{"formula": "GeSb2S4", "sg": "R-3m", "case": "(0001) plane strained biaxially by -1%", "xc": "DFT (LDA)", "theoretical band gap [eV]": 0.0}
{"formula": "zinc-blende GaN", "sg": "F-43m", "lab value": "band gap 3.3 eV (zincblende, 0 K)", "xc": "GW (G0W0 from PBE)", "theoretical band gap [eV]": 2.6}
{"formula": "GeZnO2", "sg": "P21/m", "xc": "hybrid DFT (HSE06)", "theoretical band gap [eV]": 1.9}
{"formula": "ordered AlSe0.5S0.5", "sg": "P-3m1", "case": "fixed Ga2SeS cell", "xc": "PBE+D3(BJ)", "theoretical band gap [eV]": 1.0}
{"formula": "AlB3N4", "sg": "Pmm2", "case": "pressurized to 0.5 GPa", "xc": "rev-vdW-DF2", "theoretical band gap [eV]": 3.0}
{"formula": "ordered Sn0.125Si0.875C", "sg": "Cm", "case": "pressurized to 3 GPa", "xc": "DFT (LDA)", "theoretical band gap [eV]": 1.6}
{"formula": "ordered Sc0.5Ga0.5BN2", "sg": "P-42m", "xc": "r²SCANh", "theoretical band gap [eV]": 3.5}
{"formula": "Al3NPAs", "sg": "P3m1", "xc": "LDA (VWN)", "theoretical band gap [eV]": 0.0}
{"formula": "CdZn2O3", "sg": "Cm", "case": "under uniaxial strain of +0.75% in the [100] direction", "xc": "DFT (PBE)", "theoretical band gap [eV]": 0.3}
{"formula": "Si2CGe", "sg": "P3m1", "case": "+2.4% uniaxial strain along [11-20]", "xc": "GFN1-xTB (tight binding)", "theoretical band gap [eV]": 0.0}
{"formula": "LuY", "sg": "Pm-3m", "xc": "SCAN", "theoretical band gap [eV]": 0.0}
{"formula": "YGaTe2H2", "sg": "Pmm2", "xc": "DFT (PBE)", "theoretical band gap [eV]": 0.0}